First-principles data

L21 UNi$_2$In, (110) surface, 4.5 Å thick film / LDA+SOC (remark: doubtful: the run may have ended in a false, metastable or unconverged electronic or spin state) / magnetic moment: 0.00 Bohr magnetons per atom